Q: What does r2SCAN meta-GGA give for the (101) face of LaNiSi (I41md) (top layer La, then Ni and, on the other side, top layer La, then Si)?
A: The average surface formation energy is 1.33 J m-2 and the mean direction-averaged surface stress (tensile positive) is 1.2 N/m.

Q: What does HSE06 hybrid DFT give for F replacing Te in GaAlTe3 (Cc) (4a (0.4, 0.08, 0.65)) (remark: further charges may be stable)?
A: The transition level ε(+1/-1) measured from the VBM is 0.68 eV and the transition level ε(+1/-1) measured down from the CBM is 0.72 eV.